DFT results

Task: estimate the optB88-vdW result for a (1 1 0)-oriented surface of tetragonal lithium thiogallate (I-42d) (4.0 Å film).
Answer: ionisation energy 6.50 eV

Q: What does PBE+D3 give for a neutral S-on-Se antisite defect (S_Se) in a sheet of Ga2SeS (32-atom cell)?
A: The ionisation energy is 6.06 eV.

Q: What does DFT-r2SCAN give for a (11-20)-oriented surface of rhombohedral Y2ScGaN4 (R3m) (8.2 Å film)?
A: The ionisation energy is 3.19 eV.

Q: What does PBE0@PBE give for a freestanding sheet of rhombohedral BiSbSeTe2 (R3m) (2 layers) (remark: doubtful)?
A: The ionisation energy is 5.17 eV.

Q: What does HSE06@PBE give for a (11-20)-oriented surface of hexagonal NaSnN (P63mc) (6.6 Å film)?
A: The ionisation energy is 3.89 eV.

Q: What does DFT-r2SCAN give for a (1 1 0)-oriented surface of tetragonal Ba2S3 (I41md) (4.2 Å film)?
A: The ionisation energy is 4.39 eV.

Q: What does r²SCAN+D3(BJ) give for a freestanding sheet of alpha-tin monoxide (P4/nmm) (3 layers)?
A: The ionisation energy is 4.42 eV.
As measured, SnO (P4/nmm) has an ionisation energy of 4.65 eV (film, p-type, measured in air, photoelectron spectroscopy in air).

Q: What does DFT-PBEsol give for a neutral S-on-Se antisite defect (S_Se) in a sheet of Sn2SeS3 (36-atom cell)?
A: The ionisation energy is 6.55 eV.

Task: estimate the PBEsol+D3 result for a freestanding sheet of triclinic Cd3Br4Cl2 (P-1) (2 layers).
Answer: ionisation energy 7.32 eV

Task: estimate the HSE06@PBE result for a freestanding sheet of monoclinic Hf3S5Se (Cm) (2 layers).
Answer: ionisation energy 6.54 eV

Task: estimate the rSCAN result for the (010) surface of In3P2Sb (Imm2) (6.4 Å film).
Answer: ionisation energy 4.79 eV

Q: What does RPBE give for a (1 1 0)-oriented surface of orthorhombic SiCO4 (C2221) (4.5 Å film)?
A: The ionisation energy is 8.11 eV.